GdAl2 (Fd-3m) was studied in r²SCAN+D3, where its spin moment of Gd equals 7.33 μB.
Within BEEF-vdW, C-type gadolinium oxide is found to have a spin moment of Gd of 6.82 μB.
In the lab, GdAlO3 (Pnma) shows an ordered moment of 6.1 μB (for Gd, below 0.83 of the Néel temperature, neutron diffraction). Within r²SCAN+D3, GdAlO3 perovskite (Pnma) is found to have a spin moment of Gd of 6.86 μB.
GdPd$_{3}$ (#221) was studied in r²SCAN+D4, where its spin moment of Gd equals 7.02 μB.
Within BEEF-vdW, GdIn3 (Pm-3m) is found to have a spin moment of Gd of 7.00 μB.
C15 GdFe2 (Fd-3m) was studied in LAK, where its spin moment of Gd equals 7.81 μB and its spin moment of Fe equals 2.91 μB.
CsGdZnTe$_{3}$ (#63) was studied in vdW-DF-cx, where its spin moment of Gd equals 6.89 μB.
GdFeO3 (Pnma) was studied in r²SCAN+U, where its spin moment of Gd equals 6.86 μB and its spin moment of Fe equals 3.93 μB.